bare monoclinic HfO2(-111), Cl atom (in Cl2P; bonded to P, and to Hf of the surface; one of 2 alike) of reacted PCl3 (split into Cl2P (on Hf and O) and Cl (on Hf)), coverage 0.76 per nm² by r2SCAN ΔSCF on r2SCAN+rVV10 geometries (remark: its lab check passed, but had no case like this; other products may be lower) => Cl 2p3/2 binding energy (referenced to the vacuum level of the adsorbate-free surface, calibrated to one measured line) 204.93 eV
α-Al2O3 with a hydroxylated (1-102) facet carrying terminal OH at 4.1 nm⁻² and bridged OH at 4.1 nm⁻², Cl atom (bonded to Hf; accepting an H bond from O; one of 2 alike) of intact adsorbed HfCl4, coverage 0.82 per nm² by r2SCAN ΔSCF on r2SCAN+rVV10 geometries (remark: its lab check passed, but had no case like this; a bond of the surface opens) => Cl 2p3/2 binding energy (referenced to the vacuum level of the adsorbate-free surface, calibrated to one measured line) 202.85 eV
(0001) face of wurtzite-structure ZnO after hydroxylation, carrying 5.6 OH bridges per nm², Cl atom (bonded to 2 Zn of the surface; accepting an H bond from O) of reacted HCl (split into Cl (on Zn) and H (on O)), coverage 0.92 per nm² by HSE06 ΔSCF on r2SCAN+rVV10 geometries (remark: its lab check passed, but had no case like this; the slab has an unscreened polarization field; the slab's own field lowers the top's lines by roughly 0.2 eV against the substrate's; other products may be lower) => Cl 2p3/2 binding energy (referenced to the vacuum level of the adsorbate-free surface, calibrated to one measured line) 201.87 eV
bare W(110), Cl atom (bonded to 3 W of the surface; one of 2 alike) of the adsorbed product of the step TiCl3* → TiCl2* + Cl* (earlier: TiCl4 dissociates at its bond to Cl), coverage 0.88 per nm² by r2SCAN ΔSCF on r2SCAN+rVV10 geometries (remark: its lab check passed, but had no case like this; the product may have lower forms) => Cl 2p3/2 core-level binding energy (CLBE, Fermi-level reference, aligned to one measured peak) 199.50 eV
(100)-oriented Si0.5Ge0.5 in the 2×1 dimer reconstruction with one chemisorbed Cl at every dimer atom, surface Cl atom (bonded to Ge, and to Ga of the adsorbate; 0.1 Å above the adsorbate-free surface's top heavy atom) beside reacted GaEt3 (split into C4H10ClGa (with Cl from the slab, on Cl) and C2H5 (on Ge)), coverage 0.82 per nm² by PBEsol ΔSCF on r2SCAN+rVV10 geometries (remark: its lab check passed, but had no case like this; one random arrangement of the alloy; other products may be lower) => Cl 2p3/2 binding energy (referenced to the vacuum level of the adsorbate-free surface, calibrated to one measured line) 204.69 eV
AlN(0001) with 0.75 F per top-layer Al atom, Cl atom (bonded to H, and to Al of the surface; donating an H bond to F) of intact adsorbed HCl, coverage 1.00 per nm² by r2SCAN ΔSCF on r2SCAN+rVV10 geometries (remark: its lab check passed, but had no case like this; the slab has an unscreened polarization field; the slab's own field lowers the top's lines by roughly 0.55 eV against the substrate's; at best metastable, as a reacted form is lower; a bond of the surface opens) => Cl 2p3/2 binding energy (referenced to the vacuum level of the adsorbate-free surface, calibrated to one measured line) 206.67 eV
bare α-quartz SiO2(0001), closed by siloxane bridges, Cl atom (in Cl3Hf; bonded to Hf; Cl-Hf 2.30 Å; one of 2 alike) of the adsorbed product of the step HfCl4 → HfCl3* + Cl*, coverage 0.70 per nm² by PBEsol ΔSCF on r2SCAN+rVV10 geometries (remark: its lab check passed, but had no case like this; the product may have lower forms) => Cl 2p3/2 binding energy (referenced to the vacuum level of the adsorbate-free surface, calibrated to one measured line) 204.58 eV
chlorinated rutile TiO2(110), with 2.6 terminal Cl and 2.6 bridging Cl per nm², surface Cl atom (bonded to Cl and Ti; 0.2 Å above the adsorbate-free surface's top heavy atom) beside reacted F2 (split into 2 × F (on Ti)), coverage 0.87 per nm² by HSE06 ΔSCF on r2SCAN+rVV10 geometries (remark: its lab check passed, but had no case like this; other products may be lower; less sure, as electrons probably drifted into a level that the hole pulls down) => Cl 2p3/2 binding energy (referenced to the vacuum level of the adsorbate-free surface, calibrated to one measured line) 205.77 eV
bare Ge(100) slab with p(2×2) dimer buckling, Cl atom (bonded to Mo, and to Ge of the surface; one of 4 alike) of intact adsorbed MoOCl4, coverage 0.78 per nm² by HSE06 ΔSCF on r2SCAN+rVV10 geometries (remark: its lab check passed, but had no case like this; at best metastable, as a reacted form is lower) => Cl 2p3/2 binding energy (referenced to the vacuum level of the adsorbate-free surface, calibrated to one measured line) 203.88 eV
OH-terminated m-ZrO2(-111) (4.5 bridging OH nm⁻²), Cl atom (bonded to Si) of intact adsorbed SiHCl3, coverage 0.75 per nm² by HSE06 ΔSCF on r2SCAN+rVV10 geometries (remark: its lab check passed, but had no case like this; at best metastable, as a reacted form is lower; a bond of the surface opens) => Cl 2p3/2 binding energy (referenced to the vacuum level of the adsorbate-free surface, calibrated to one measured line) 203.14 eV